LDA predicts that FeTaO4 (space group C2/m, No. 12) has a total magnetic moment per atom of 0.82 μ_B/atom. PBE predicts that AuMnAs (space group P4/nmm, No. 129) (remark: not the ground state) has a total magnetic moment per atom of 0.00 μ_B/atom. LDA predicts that MnCoPdCu (space group Pmm2, No. 25) has a total magnetic moment per atom of 1.37 μ_B/atom. PBEsol predicts that alabandite (MnS) (remark: not the ground state) has a total magnetic moment per atom of 2.05 μ_B/atom. PBEsol predicts that Sr2RuNbO6 (space group I4/m, No. 87) (+0.75% biaxial strain in the (001) plane) has a total magnetic moment per atom of 0.10 μ_B/atom. PBEsol predicts that B2 NiMn (space group Pm-3m, No. 221) (-1.5% uniaxial strain along [111]) has a total magnetic moment per atom of 2.15 μ_B/atom. rev-vdW-DF2 predicts that VFeS2F2 (space group Pmm2) (at 8 GPa) has a total magnetic moment per atom of 0.00 μ_B/atom. LDA predicts that MnFe3 (space group P4/mmm) has a total magnetic moment per atom of 1.71 μ_B/atom. r2SCAN predicts that NaCoTi2O6 (space group P4mm) has a total magnetic moment per atom of 0.20 μ_B/atom. PBEsol gives FeCo2Ni (space group P4/mmm, No. 123) (+1% biaxial strain in the (100) plane, other dimensions held) a total magnetic moment per atom of 1.61 μ_B/atom. PBE predicts that CuCo2 (space group P-6m2) (on the lattice of RhCo2) has a total magnetic moment per atom of 1.10 μ_B/atom. LDA predicts that TbCdAs (space group P-6m2, No. 187) has a total magnetic moment per atom of 2.10 μ_B/atom.